A free-standing 0.61 nm thick (110) film of NiAl (Pm-3m) (3 atomic layers, with 8.6 F atoms/nm² adsorbed in an ordered layer on the top face, 300 K, current along [1-10]) was studied in PBEsol on rescaled r2SCAN geometries (remark: not checked against measurements), where its ballistic conductance per unit width at E − E_F = -0.2 eV equals 7.33 G₀/nm, its ballistic conductance per unit width at E − E_F = -0.1 eV equals 7.49 G₀/nm, its ballistic conductance per unit width at E − E_F = +0.1 eV equals 6.71 G₀/nm and its ballistic conductance per unit width at E − E_F = +0.2 eV equals 6.50 G₀/nm.
Sr-site co-substituted SrTiO3 perovskite (1 Bi + 1 Li, 4-f.u. cell) (lowest arrangement found, stress-free, space group Pm, pseudocubic axes a ≤ b ≤ c) was studied in PBEsol on r2SCAN+rVV10 geometries (remark: this method missed its lab check), where its clamped-ion permittivity ε_∞,a equals 6.16, its high-frequency relative permittivity ε_∞ in the b direction equals 6.11 and its electronic (ion-clamped) permittivity along c equals 5.73.
the Ru(0001) surface with adsorbed 1,3-cyclohexadiene (1.02 nm² cell, chd: 1,3-cyclohexadiene) was studied in optB88-vdW//rev-vdW-DF2 (remark: not checked against measurements; a forced packing, past saturation), where its mean adsorption energy (per adsorbate, negative for favorable adsorption) at a surface density of 3.9 nm⁻² equals -1.16 eV and its mean adsorption energy (per adsorbate, negative for favorable adsorption) at a surface density of 4.9 nm⁻² equals -0.30 eV.
Within r2SCAN+rVV10, a Cr interstitial defect in rhombohedral Sb2Te3 is found to have a minimum Cr–Te interatomic distance in charge state +1 of 2.86 Å.
the bcc Mo(110) / 14.2 O atoms per nm² / bcc W(110) junction (listed from the bottom up, strained by up to 0.3%, close-packed rows parallel) was studied in PBEsol with spin–orbit coupling + Landauer transport (remark: the same calculation in r2SCAN missed its lab check on sharp joins of pure metals; an idealized interface), where its specific resistance equals 4.25 fΩ m², its mean electron reflection probability for incidence from the lower Mo equals 84.0 %, its average electron reflection coefficient, incident from the top W equals 75.1 % and its area-normalized Landauer conductance equals 0.1874 ×10¹⁵ S/m².
Within r2SCAN-D4//ωB97X-D3(BJ), the initial complex formed between RhCl(CO)2 and H2O2 in the gas phase before protolytic cleavage to Rh(OOH)(CO)2 and HCl (singlet) (remark: not checked against measurements) is found to have an enthalpy minus the summed enthalpies of the isolated reactants, all at 298 K of -109.3 kJ mol⁻¹.
Within optB88-vdW//rev-vdW-DF2, atomic I adsorbed on Ni-terminated δ-Ni2Si(100) (axes b < a < c) (remark: the same calculation in rev-vdW-DF2 missed its lab check on binding energies) is found to have a harmonic free energy of adsorption at 10 Pa and 200 °C of -2.06 eV, a harmonic free energy of adsorption at 10 Pa and 300 °C of -1.85 eV and a harmonic free energy of adsorption at 10 Pa and 400 °C of -1.65 eV.
Within r2SCAN on r2SCAN+rVV10 geometries, an N atom (bonded to H, and to Al and 2 Ru of the surface) of intact adsorbed NH on bare RuAl(110) (coverage 1.00 per nm²) is found to have a net Bader charge of the nitrogen atom in the ground state of -1.42 e, a final-state Bader charge of N, including the core-hole charge of -1.34 e and a Bader electron gain ΔN of the adsorbate in response to core ionization (overestimates the transferred charge) of 0.72.
Within RPBE on r2SCAN+rVV10 geometries, one Sc atom on free-standing monolayer h-BN with a four-atom hole (one N and its three neighbours) (remark: the same calculation in r2SCAN+rVV10 missed its lab check) is found to have a maximum binding energy over all sites, relative to the free atom (positive = bound) of 10.03 eV, a saddle-point energy for passing through, measured from the free-atom limit of -9.99 eV, an energy at the global minimum site vs. adatom on the pristine sheet of -10.09 eV and a relative energy of the pass-through transition state (zero: adatom on pristine sheet) of -10.05 eV.
the reaction CN* → C* + N* on Si-terminated MnP-type RhSi(011) (axes b < a < c) was studied in r2SCAN+rVV10//rev-vdW-DF2 (remark: not checked against measurements), where its reaction energy for separately adsorbed reactants and products equals 2.04 eV.
Within optB88-vdW//rev-vdW-DF2, the reaction CH2C* → CHC* + H* on Co(0001) (remark: not checked against measurements) is found to have a reaction energy for separately adsorbed reactants and products of -0.10 eV.
the gas-phase dissociative ionization e⁻ + TeCl(NMe2) → Te(NMe2)⁺ + Cl + 2 e⁻ was studied in r2SCAN-D4//ωB97X-D3(BJ) (remark: not checked against measurements), where its minimum energy thermochemically required for the reaction at 0 K equals 10.18 eV.
Within rev-vdW-DF2, an in-layer molybdenum interstitial in freestanding single-layer 2H-MoS2 biaxially compressed by 2% is found to have a q at E_F = E_VBM + E_g/2 of 0.00 e.
Within B2GP-PLYP-D3(BJ)//ωB97X-D3(BJ), the gas-phase ion-pair formation e⁻ + IrBr(CO) → IrBr⁻ + CO⁺ + e⁻ (remark: not checked against measurements; a ground state's spin is unsure) is found to have a minimum energy thermochemically required for the reaction at 0 K of 14.75 eV.
Within scalar-relativistic LDA, a pair of neutral C and Sc atoms in vacuum (lowest electronic state found, classical scattering by the repulsive part of the potential, by centre-of-mass energy) (remark: not checked against measurements) is found to have a diffusion cross-section Q⁽¹⁾ at E = 100 eV of 1.89 Å², a diffusion cross-section Q⁽¹⁾ at E = 300 eV of 1.09 Å², a diffusion cross-section Q⁽¹⁾ at E = 1000 eV of 0.465 Å² and a diffusion cross-section Q⁽¹⁾ at E = 3000 eV of 0.183 Å².
Within HSE06, an N-Si2 dangling bond near the polar GaN/Si3N4 interfaces (5.2 Å into the amorphous Si3N4 from interface 1, the Ga face, (0001), of GaN against Si3N4, total charge 0, reaction: N• + H2 → N-H + H) (remark: one path at one site in one model; not checked against measurements) is found to have a relative energy of the initial state (zero: separated neutral dangling bond and H2 gas molecule) of 0.47 eV, a TS energy referenced to the separated reactants, neutral dangling bond and gas-phase H2 of 1.10 eV, a final-state energy, E_FS, with the bare neutral dangling bond and H2 in the gas phase as the energy zero of 0.26 eV and a reaction energy for infinitely separated reactants and products of 0.07 eV.